First-principles data

According to a collision-limit estimate on CCSD(T)//PBE0-D3(BJ), the gas-phase reaction InCl2(NHEt) → InCl2 + NHEt (remark: not checked against measurements) has an upper bound on log10(k∞/s⁻¹) at 200 °C of -10.2, an upper bound on log10(k∞/s⁻¹) at 300 °C of -5.0 and an upper bound on log10(k∞/s⁻¹) at 400 °C of -1.4.
According to a collision-limit estimate on r2SCAN-D4//PBE0-D3(BJ), the gas-phase reaction AlCl2(acac) → AlCl2 + acac (acac: acetylacetonato) (remark: not checked against measurements) has an upper bound on log10(k∞/s⁻¹) at 200 °C of -42.1, an upper bound on log10(k∞/s⁻¹) at 300 °C of -31.0 and an upper bound on log10(k∞/s⁻¹) at 400 °C of -23.3.